Calculations on Ag substituting for Ta in TaS2 [R-3m] (1 in 8) with rVV10 yield a ΔE_sub of 3.7 eV.